At the DFT-PBEsol level, Nb2Cu3 (space group Immm) (remark: without LO-TO splitting) shows a highest Γ-point phonon frequency of 232 cm-1.
According to PET-OMAD-S (machine-learned potential), V5Ru (space group Cmmm) (-0.75% biaxial strain in the (100) plane) (remark: without LO-TO splitting) has a highest Γ-point phonon frequency of 309 cm-1.
According to DFT-PBEsol, ClLuO4Sb2 (space group P4/mmm, No. 123) (remark: without LO-TO splitting) has a highest Γ-point phonon frequency of 560 cm-1.
At the SevenNet-l3i5 (machine-learned potential) level, intermetallic MgLa2Y (space group P4mm, No. 99) (remark: without LO-TO splitting) shows a highest Γ-point phonon frequency of 185 cm-1.
According to hybrid DFT (HSE06), CuIO6Sr (space group P312, No. 149) (-0.75% [1-100] uniaxial strain) (remark: without LO-TO splitting) has a highest Γ-point phonon frequency of 736 cm-1.
At the HSE06+D3(BJ) level, LaBr2 (lanthanum bromide) (space group R3m, No. 160) ((0001) plane strained biaxially by -1.2%) (remark: without LO-TO splitting) shows a highest Γ-point phonon frequency of 198 cm-1.
According to DFT-PBEsol, GeO2 (space group P21/c, No. 14) (remark: without LO-TO splitting) has a highest Γ-point phonon frequency of 917 cm-1. Experiment gives GeO2 (rutile, P42/mnm) a highest zone-centre phonon of 870 cm⁻¹ (single crystal, B2g, Raman).
According to DFT (r2SCAN), LuScTa2O8 (lutetium scandium tantalum oxide) (space group I-4m2, No. 119) (remark: without LO-TO splitting) has a highest Γ-point phonon frequency of 963 cm-1.